First-principles data

ordered W0.5Mo0.5O3, two-dimensional crystal / HSE06 hybrid DFT / calculated VBM–CBM gap: 2.48 eV
ordered SnS0.5Se0.5, two-dimensional crystal, uniaxial strain of +1.2% parallel to the shortest primitive vector / rev-vdW-DF2 / calculated VBM–CBM gap: 0.99 eV
3C-SiC (F-43m, no. 216) / HSE06 hybrid DFT / calculated lowest direct band-gap energy E_dir: 5.776 eV [measured: smallest direct gap = 6.0 eV (3C, 298 K)]
Sn3V2O8, two-dimensional crystal, under an in-plane biaxial strain of +2.4% / DFT (PBEsol) / average electron effective mass: 1.25 m₀